| Crystal | Symmetry | System | Theory | Remark | Result |
|---|---|---|---|---|---|
| 3C-carborundum | F-43m | Si(i) defect, most stable configuration of each charge state | r²SCAN | not checked against measurements | Ω_rel for q = +3 with EF at the valence-band maximum 9.4 Å^3; relaxation volume in charge state +3 with the Fermi level at the conduction band minimum 8.0 Å^3; strain derivative of the defect formation energy, dE_f/dε, for biaxial tension in the (001) plane, q = +3, EF at the VBM -179 meV/%; strain derivative of the defect formation energy for uniaxial stress along [110] (tensile strain positive), charge state +3, EF at the VBM, minimum over defect orientations -100 meV/%; max. dE_f/dε over orientations (uniaxial stress ∥ [110], tensile ε > 0, q = +3, EF = E_VBM) -90 meV/% |
| reaction Al(N(CH3)3)* → Al* + N(CH3)3* on Rh(111) precovered with 11.9 AlF per nm² | - | supercell area of 1.01 nm² | optB88-vdW//rev-vdW-DF2 | this method puts whole depositions too far uphill; the layer rearranges into a higher form than its reference, and a lower one may exist; the search may have missed a lower arrangement of the layer | ΔE_rxn (species adsorbed separately) 0.06 eV |
| monoclinic HfO2 | P21/c | interstitial Ru, in the lowest form on its migration path | r²SCAN | the supercell may bias an open shell's anisotropy; not checked against measurements | lowest principal value of the elastic dipole tensor for q = +1, EF = E_VBM (positive = expansive) 4.4 eV; P2 (principal elastic dipole components ordered P1 ≤ P2 ≤ P3, positive = expansive), q = +1, EF = E_VBM 11.8 eV; maximum eigenvalue of the elastic dipole tensor Pij for q = +1 and EF = E_VBM (positive = expansive) 17.0 eV |
| H interstitial in amorphous In-Ga-O (In:Ga = 3:1) | - | charge state -1, H bonded to two In atoms (1.74 and 2.09 Å), closest O 2.40 Å away from H | r²SCAN | a learned potential made the glass; this method's wavenumbers just missed their lab check | ω_max of H (harmonic) 1849 1/cm; Bader charge of the hydrogen atom -0.42 e |
| a-InGaZnO4 with OH coverage of 6.9 nm⁻² | - | Mo atom (in HMoO3; bonded to 3 O, and to O of the surface) of the adsorbed product of the step O-MoO2Cl* + H2O → O-MoO2(OH)* + HCl (earlier: MoO2Cl2 binds at O-H and loses Cl as HCl), coverage 0.86 × 10¹⁴ cm⁻² | r²SCAN on r²SCAN+rVV10 geometries | one small patch, and a learned potential made the glass; the surface is metastable, as it has a lower form; the product may have lower forms | Bader charge on Mo in the ground state 2.67 e |
| (0001)-oriented wurtzite AlN between shorted (111)-oriented palladium electrodes | - | monodomain ferroelectric 8 cation layers thick, fcc Pd strained to be commensurate with it, sharp interfaces, layers indexed from the interface where P points into the film | r²SCAN+rVV10 | not checked against measurements | layer-resolved density of states at EF for cation layer 7 0.0052 per eV per cation; layer-resolved density of states at EF for cation layer 8 0.010 per eV per cation |
| clean Si(001)-(2×1) whose top two atomic layers are Ge | - | reaction SiHCl3(g) → SiHCl2* + Cl* (dissociative adsorption; the two halves go to the two atoms of one dimer) at whichever two nearby dimer atoms give the lowest path (bare Ge and bare Ge), 2.36 nm² supercell | HSE06-D3(BJ)//r²SCAN+rVV10 | not checked against measurements | binding energy before reaction (negative if bound) -0.56 eV; reaction energy with the separated reactants as the zero of energy, to the product -1.86 eV |
| silicon (100) surface in the 2×1 reconstruction with one chlorine atom at each end of every dimer | - | etch step (*Si)2(*SiCl)Si• + FNO(g) → (*Si)2(*SiCl)SiF + NO(g) (the dangling bond taking F from FNO), cell area 1.18 nm² | RPBE//r²SCAN+rVV10 | not checked against measurements | energy of reaction for infinitely separated reactants and products -2.45 eV; reaction energy ΔEr (free reactants to adsorbed products, desorption excluded) -2.39 eV; energy required to desorb the volatile reaction product -0.06 eV |
| reaction Al(hfac)Cl* → AlCl* + hfac* on Al-terminated θ-CuAl2(001) | - | hfac: hexafluoroacetylacetonate | r²SCAN+rVV10//rev-vdW-DF2 | the same calculation in rev-vdW-DF2 missed its lab check; DFT didn't follow the whole path | energy barrier for the surface reaction from the adsorbed initial state 0.89 eV |
| dissociation step SiH3N(CH3)2(a) → N(CH3)2(a) + SiH3(a) on the Si-terminated (10-11) slab of hexagonal MoSi2 | - | - | harmonic transition-state theory on rev-vdW-DF2 | this method missed its lab check on barriers | log₁₀ of the forward rate constant kf (s⁻¹) at 200 °C 7.1; log₁₀ of the forward rate constant kf (s⁻¹) at 300 °C 7.9; log₁₀ of the forward rate constant kf (s⁻¹) at 400 °C 8.5; log10(k_rev/s⁻¹) at 300 °C, per site at unit coverages 0.2; log10 of the probability of reaction per surface impingement from the gas at 300 °C -3.9 |
| transition state for HfI4 + SiH3NHSiH3 → Hf(N(SiH3)2)I3 + HI in the gas phase | - | singlet path; second reactant: a molecular model of an imide bridge; surface modeled: silicon nitride | ωB97X-D3(BJ) | another of the model's groups binds in the highest saddle, which may lie too low | imaginary-mode wavenumber (magnitude) 561 1/cm; Hf–Si distance for the extra bond between the two reactants 2.89 Å; order of the additional hafnium-silicon bond between the two reacting species from Mayer analysis 0.24; Hf–H distance for the extra bond between the two reactants 2.33 Å; order of the additional hafnium-hydrogen bond between the two reacting species from Mayer analysis 0.20; Hirshfeld partial charge summed over the first reactant's atoms 0.06 e |
| bare Mo(110) | - | C atom (bonded to 3 H and C; C-C 1.53 Å) of intact adsorbed ZnEt2, coverage 0.89 per nm² | r²SCAN ΔSCF on r²SCAN+rVV10 geometries | not checked against measurements; at best metastable, as a reacted form is lower; a charge-transfer final state, so the main line may lie higher | C 1s BE shift referenced to C with 3 H and one C as bonded neighbours in diethyl zinc vapour, after addition of the adsorbate-free substrate's work function -1.36 eV; final-state (screening) part of the C 1s shift (relative to C bonded to 3 H and C in gaseous ZnEt2, after adding the adsorbate-free surface's work function) -1.93 eV |
| HCl/IrSi(011), Si-terminated, axes b < a < c | - | - | optB88-vdW//rev-vdW-DF2 | the same calculation in rev-vdW-DF2 missed its lab check on binding energies | harmonic Gibbs free energy of adsorption at 10 Pa and 200 °C 0.61 eV; harmonic Gibbs free energy of adsorption at 10 Pa and 300 °C 0.81 eV; harmonic Gibbs free energy of adsorption at 10 Pa and 400 °C 1.00 eV |
| (101)-oriented α-cristobalite SiO2 with surface concentrations of 2.4 × 10¹⁴ OSi(CH3)3/cm² and 2.4 × 10¹⁴ OH/cm² | - | C atom (in C5H8O2; bonded to 2 C and O) of reacted acetylacetone (enol) (turned into C6H11O2 (with CH3 from the slab, on Si)), coverage 0.61 × 10¹⁴ cm⁻² | PBEsol ΔSCF on r²SCAN+rVV10 geometries | its lab check passed, but had no case like this; one of several forms of this termination; other products may be lower | C 1s BE (vs. E_vac of the adsorbate-free surface, one-point calibration to experiment) 290.69 eV |
| P21/c monoclinic phase of ZrO2 with Sr dopants on 3.12% of cation sites and Ta co-dopants on 6.25% | - | fully relaxed Zr29Ta2SrO64 supercell, one special quasi-random structure | PBEsol | not checked against measurements | one third of the trace of the optical dielectric tensor 5.33 |
| bare Ru(0001) | - | reaction Hf(NMe2)4 → Hf(NMe2)3* + NMe2* (Hf(NMe2)4 = tetrakis(dimethylamido)hafnium) at a full inhibitor layer of butanoic acid (bound by nPrCOOH → C4H7O2* + ½ H2; 6.3 per nm²), less one molecule per cell,, 1.57 nm² cell, gas at 10 Pa | transition-state theory on rev-vdW-DF2//r²SCAN+rVV10 | not checked against measurements; from a constrained structure, not a true saddle; with estimated vibrations | log10 of the rate constant from the adsorbed state in s⁻¹ at 250 °C -38.8 |
| a single Cu adatom at a close-packed step, with Si in every second site of its edge, of Cu(100) | - | - | PBEsol | the added element's arrangement is assumed | adatom energy at the step bottom relative to the terrace -0.357 eV |
| gas-phase ion-pair dissociation e⁻ + CBr2I2 → CBr2I⁺ + I⁻ + e⁻ | - | - | PBE0-D3(BJ)//ωB97X-D3(BJ) | not checked against measurements | thermochemical reaction threshold ΔE(0 K) 6.27 eV |
| InAs (space group F-43m) doped with 2.8×10²⁰ cm⁻³ Si occupying 1.56% of the As sublattice | - | periodically repeated neutral impurity, at the pure host's r2SCAN+rVV10 lattice constants, SOC not included | r²SCAN | not checked against measurements | ratio of doped to pristine band group velocity at the Fermi level, with supercell folding corrected for 0.97; spectral weight of the unfolded band at the Fermi surface 91 %; contribution of silicon orbitals to the band on the Fermi surface (FS) 3.3 %; replaced-atom character of the undoped band at the Fermi surface 1.2 % |
| diamond (carbon) | - | Al(C)–H(i), most stable configuration of each charge state | HSE06 | the pair may not be bound | defect level E(-1/-2) − Ev, hydrostatic strain with ΔV/V₀ = -1.5% 4.971 eV; defect level E(-1/-2) − Ev, hydrostatic strain with ΔV/V₀ = +1.5% 4.909 eV; thermodynamic transition level -1/-2 above the valence band edge for -2% biaxial strain on (001), in the most stable defect orientation 4.780 eV; thermodynamic transition level -1/-2 above the valence band edge for +2% biaxial strain on (001), in the most stable defect orientation 4.567 eV; Fermi level above EV at which the stable charge state changes between -1 and -2, for the lowest-energy defect orientation at -1% strain under uniaxial stress along [110] 4.881 eV; Fermi level above EV at which the stable charge state changes between -1 and -2, for the lowest-energy defect orientation at +1% strain under uniaxial stress along [110] 4.819 eV |
| δ-ZnCl2(100) surface | - | reaction Zn* + 2 Cl* + 2 CH4(g) → Zn vacancy + Zn(CH3)2(g) + 2 HCl(g) at a top Zn atom (originally bonded to 4 Cl), 1.82 nm² supercell | rev-vdW-DF2//r²SCAN+rVV10 | r2SCAN+rVV10 missed its lab check on which materials etch | energy of the overall reaction per atom removed 5.12 eV |
| aqueous cleavage of the Si-Si bond of SiH3-SiH3 (a cluster model of silicon) by water (helped by HF) | - | adduct-free direct pathway, 1 M etchant, 3 added explicit waters | ωB97M-V/SMD//B3LYP-D4 | this method missed its lab check | G(reactant complex) − G(separated reactants) at 25 °C 28.3 kJ/mol; free energy of activation (ΔG‡) measured from the separate reactants for Si-Si bond rupture accompanied by Si-O bond formation and 5 hydrogen transfers at 25 °C 137.4 kJ/mol; G(product complex) − G(separated reactants) at 25 °C -48.3 kJ/mol |
| wurtzite AlN co-doped with Ca (4.17% of cation sites) and Zr (4.17% of cation sites) | - | zero stress, one Al44Ca2Zr2N48 SQS supercell, coherent switching path through the planar layered-hexagonal structure | r²SCAN+rVV10 | not checked against measurements | activation barrier for ferroelectric switching 203.4 meV per formula unit; E_reversed − E_initial (dopants fixed in place) 6.7 meV per formula unit; switched charge density along c divided by two (Ps) 128.2 μC/cm2 |
| Sr-doped, O-deficient tetragonal Hf0.5Zr0.5O2 (P42/nmc) with Sr on 3.12% of cation sites and compensating vacancies on 1.56% of O sites | - | in-plane cell vectors of the polar phase's (001) plane scaled by +1% biaxial strain, own orientation of lowest energy, one special quasi-random Zr16Hf15SrO63 cell | r²SCAN+rVV10 | not checked against measurements; the tetragonal cell is distorted, and is tetragonal only on average | one third of the trace of the optical dielectric tensor 4.77 |
| beta-trisilicon tetranitride | - | P(Si)–P(Si), charge -1, spin 1/2, about C1 symmetry, nucleus: N with 2 Si at 1.64 Å, 2.45 Å from the atom with the most spin | HSE06 | this charge is never the stable one | ¹⁴N Fermi contact hyperfine constant 35.6 MHz; ¹⁴N anisotropic hyperfine constant b (A∥ = a + 2b) 4.49 MHz; ¹⁴N nuclear quadrupole coupling constant -1.36 MHz; quadrupolar asymmetry parameter ηQ 0.51; ∫(ρ↑ − ρ↓) dV over the atom's Voronoi cell 0.102 electrons; s-projected spin magnetization within the atom's PAW sphere 0.012 electrons |
| tetragonal (P42/nmc) HfO2 with N on 3.12% of the anion sites and compensating vacancies on 1.56% of the O sites | - | stress-free, Hf32O61N2 cell | r²SCAN+rVV10 | the tetragonal cell is distorted, and is tetragonal only on average; the atoms moved further after the cell was relaxed, which leaves some stress | average dynamical charge of Hf, Born (transverse) 5.23 e; average dynamical charge of O, Born (transverse) -2.64 e; average dynamical charge of N, Born (transverse) -3.22 e |
| gaseous dichlorodioxochromium (CrO2Cl2) | - | Cr atom (bonded to 2 O and 2 Cl), gas phase, single molecule | r²SCAN ΔSCF on r²SCAN+rVV10 geometries | its calibration, in a metal, may not carry over; functionals disagree widely; less sure for a transition metal in a compound | vacuum-referenced Cr 2p3/2 core-level binding energy calibrated against one experimental peak 586.74 eV |
| e + InH2 → H + InH+ + 2e (dissociative ionization, gas phase) | - | - | r²SCAN-D4//ωB97X-D3(BJ) | not checked against measurements | thermochemical reaction threshold ΔE(0 K) 9.44 eV |
| rhombohedral BaTiO3 | R3m | Ga on Ba's site | DD-RSH-CAM | - | nearest-neighbour Ga–O distance, charge state +1 1.89 Å; off-center displacement of Ga (charge state +1) 1.34 Å; nearest-neighbour Ga–O distance, charge state -1 2.44 Å; off-center displacement of Ga (charge state -1) 0.37 Å |
| the gas-phase reaction YBr → Y + Br | - | - | a collision-limit estimate on ωB97M(2)//PBE0-D3(BJ) | not checked against measurements | upper-bound log10 k(p→∞) at 200 °C, with k in s⁻¹ -34.2; upper-bound log10 k(p→∞) at 300 °C, with k in s⁻¹ -25.6; upper-bound log10 k(p→∞) at 400 °C, with k in s⁻¹ -19.6 |
| F-decorated O vacancy near the interface of amorphous Al2O3 on amorphous InGaZn4O7 | - | in the amorphous Al2O3, 5.2 Å away from interface 1 | HSE06 | one site in one model; a nearby site is lower; a lower state of another sort isn't counted; includes a wider rearrangement of the stack; a lower structure may be missing; not checked against measurements | energy to release F to an interstitial site 3.7 Å into amorphous Al2O3, Fermi level at the VBM of amorphous InGaZn4O7 0.85 eV; fluorine binding energy with respect to interstitial F 3.7 Å into amorphous Al2O3 (positive = bound), Fermi level in the middle of the amorphous InGaZn4O7 band gap 1.42 eV; F binding energy relative to interstitial F 3.7 Å into a-Al2O3, positive if bound, EF at the CBM of a-InGaZn4O7 1.42 eV |
| dissociation of adsorbed SiHCl2 into adsorbed SiCl2 and an adsorbed H atom on Ni-terminated δ-Ni2Si(100) (axes b < a < c) | - | - | harmonic transition-state theory on RPBE//rev-vdW-DF2 | - | log₁₀ of the forward rate constant kf (s⁻¹) at 200 °C 11.1; log₁₀ of the forward rate constant kf (s⁻¹) at 300 °C 11.5; log₁₀ of the forward rate constant kf (s⁻¹) at 400 °C 11.8; log10(k_rev/s⁻¹) at 300 °C, per site at unit coverages 12.5 |